Sr2Mg3Al in R-3m / r²SCAN / reflectance (450 nm): 53 % / reflectance (550 nm): 68 % / reflectance (633 nm): 73 % / reflectance (650 nm): 72 %
Nb5Ge3C in P63/mcm / r²SCAN / reflectance (450 nm): 47 % / reflectance (550 nm): 52 % / reflectance (633 nm): 56 % / reflectance (650 nm): 56 %
Ca4YZn5 in P4/mmm / r²SCAN / reflectance (450 nm): 54 % / reflectance (550 nm): 48 % / reflectance (633 nm): 49 % / reflectance (650 nm): 52 %
CaSbSe2F in P4/nmm / r²SCAN+rVV10 / reflectance (450 nm): 46 % / reflectance (550 nm): 43 % / reflectance (633 nm): 53 % / reflectance (650 nm): 54 %
NbPd5Pt6 in Immm / r²SCAN / reflectance (450 nm): 66 % / reflectance (550 nm): 69 % / reflectance (633 nm): 69 % / reflectance (650 nm): 70 %
Pd3Pt4Ge in I4/mmm / r²SCAN / reflectance (450 nm): 61 % / reflectance (550 nm): 67 % / reflectance (633 nm): 72 % / reflectance (650 nm): 72 %
HfTi2 in P-62m / r²SCAN / reflectance (450 nm): 59 % / reflectance (550 nm): 60 % / reflectance (633 nm): 60 % / reflectance (650 nm): 60 %
Hf6InN in R-3 / r²SCAN / reflectance (450 nm): 46 % / reflectance (550 nm): 49 % / reflectance (633 nm): 53 % / reflectance (650 nm): 54 %